First-principles data

Calculations on GaAs [F4̄3m] ([100] tensile test at a constant confining pressure of 8 GPa, other stresses relaxed, stress and strain measured from the hydrostatically compressed state) with r²SCAN (remark: past the first instability in r2SCAN) yield an enthalpy per atom at 25% tensile strain relative to zero strain of 394.3 meV per atom.
With r2SCAN+rVV10//rev-vdW-DF2, we obtain for the reaction Co(iPr-dad)2* → Co(iPr-dad)* + iPr-dad* on Si-terminated CoSi2(111) precovered with 2.0 N(CH3)2 per nm² (1.49 nm² cell, iPr-dad: 1,4-diisopropyl-1,4-diazabutadiene) (remark: the same calculation in rev-vdW-DF2 missed its lab check on clean surfaces' barriers; the barrier may be too high, as the path starts above the reactants' lowest state; DFT didn't follow the whole path) a forward barrier Ea,fwd, referenced to the adsorbed reactant of 1.74 eV and a transition-state energy referenced to the vapor-phase reactant of 0.51 eV.
Calculations on a gallium-on-aluminum substitution paired with a sulfur-on-nitrogen substitution (Ga_Al–S_N) in wurtzite AlN (charge 0, spin 1/2, about Cs symmetry, nucleus: N with 3 Al at 1.85 to 1.89 Å and 1 Ga at 1.96 Å, 1.96 Å from the atom with the most spin, mean of 2 alike) with r2SCAN on HSE06 geometries yield a ¹⁴N nuclear quadrupole coupling constant of 0.98 MHz and a Voronoi spin population of the atom of 0.094 electrons.
With r2SCAN+rVV10//rev-vdW-DF2, we obtain for Si₂H₆* → 2 SiH₃* on I-precovered, Si-terminated Mo₃Si(110) (5.9 I nm⁻²) (surface cell area 1.35 nm²) (remark: the same calculation in rev-vdW-DF2 missed its lab check on clean surfaces' barriers; the layer rearranges into a higher form than its reference, and a lower one may exist; it binds differently on the clean surface; the clean surface's value is doubtful) a TS energy shift, covered minus clean surface, gas-referenced of 3.42 eV.
Calculations on oxygen vacancy near the a-Al₂O₃/a-InGaZnO₄ interface (depth in a-InGaZnO₄ = 2.5 Å, relative to interface 2) with r²SCAN (remark: one site in one model; shallow levels aren't counted; the defect moves or rebonds away from this site; a lower state of another sort isn't counted; a lower structure may be missing) yield a stable defect charge from VBM to CBM of amorphous InGaZnO₄ of 2 e.
Calculations on AlH(CH₃)₂Cl adsorbed on Al/Cu-terminated θ-CuAl₂ (101) slab with RPBE//rev-vdW-DF2 (remark: the same calculation in rev-vdW-DF2 missed its lab check; a bond is so stretched that an adsorbate may be little more than its pieces) yield an E_form using solid Al and CH₄, HCl and H₂ gases as references of -0.18 eV.
Calculations on one impact of a neutral 25 eV Cl atom on bare Si(100)-p(2×2) surface with asymmetric dimers (normal incidence, impact line 1.79 Å from a top Si atom and 0.84 Å from another Si atom 1.4 Å below the top, slab at 0 K) with r²SCAN (remark: not checked against measurements; not converged with the k-mesh; one trajectory, not a mean; too near zero to tell its sign) yield an irreversible energy change: relaxed slab with the Cl and all ejecta at rest, over the untouched slab and the free projectile of -0.36 eV.
Calculations on the gas-phase dissociative ionization e⁻ + Rh(iPr-amd)(C2H4) → Rh(iPr-amd) + C2H4⁺ + 2 e⁻ (iPr-amd: N,N'-diisopropylacetamidinato) with B2GP-PLYP-D3(BJ)//ωB97X-D3(BJ) (remark: not checked against measurements; a ground state's spin is unsure) yield a thermodynamic energy threshold E_thr at 0 K of 12.45 eV.